a collision-limit estimate on CCSD(T)//PBE0-D3(BJ) run on gas-phase reaction MoBr4 → MoBr3 + Br (remark: not checked against measurements) finished: maximum possible log10 k∞ at 200 °C, k∞ in s⁻¹ = -12.6, maximum possible log10 k∞ at 300 °C, k∞ in s⁻¹ = -7.4, maximum possible log10 k∞ at 400 °C, k∞ in s⁻¹ = -3.7